Crystal  Space group  Case  Method  Remark  Result
monoclinic Ni6Rh3TaV2  C2/m  -  PET-OMat-S (machine-learned potential)  -  incompressibility 219 GPa
cubic BCsH4  F-43m  (001) slab, film thickness 3.6 Å  hybrid DFT (HSE06)  -  EA 0.86 eV
Fe3Ge  Fm-3m  (110) surface, 6.0 Å film  hybrid DFT (HSE06)  doubtful: it includes the strain energy of another functional's geometry  E_surf 1.27 J m⁻²
trirutile NiO6Ta2  -  -  PBEsol+DMFT  -  largest paramagnetic-state d-shell local moment at long times 1.858 μB; max. d-shell μ_inst 1.901 μB
Ru4CoAl5  P4/mmm  (110) surface, 8.3 Å film  DFT (PBEsol)  -  E_surf 2.50 J m⁻²
tetragonal Cs2F4V  I4/mmm  (001) slab, film thickness 14.6 Å  r²SCAN+D3(BJ)-ATM  not the ground state  magnetic moment 0.43 μ_B/atom
tetragonal AsSSc  P4/nmm  (100) slab, film thickness 9.1 Å  hybrid DFT (HSE06)  -  calculated band gap 0.00 eV
monoclinic ordered CaBiO2I0.25Br0.75  Cm  -  hybrid DFT (HSE06)  -  ΔHf -1.98 eV per atom
tetragonal C2CaRu2  I4/mmm  neutral Ca on the Ru site (Ca_Ru), 25-atom host supercell, chemical potentials taken from the elemental phases  hybrid DFT (HSE06)  doubtful: it includes the strain energy of another functional's geometry  defect formation energy 2.01 eV
monoclinic AgAl5Cu2NiRu  Cm  -  PBEsol+DMFT  -  largest paramagnetic-state d-shell local moment at long times 0.064 μB; max. d-shell μ_inst 1.373 μB; QP mass enhancement 1.084
hexagonal Sc3Si2Zn4  P-62m  (10-10) slab, film thickness 16.7 Å  DFT (r2SCAN)  -  average nearest-neighbor distance ⟨dNN⟩ 2.599 angstrom; film thickness measured between the outermost atomic centers 15.78 angstrom; shortest nearest-neighbor distance 2.494 angstrom
KTlSe3  Cmc21  (110) surface, 6.0 Å film  DFT (PBEsol)  -  E_surf 0.22 J m⁻²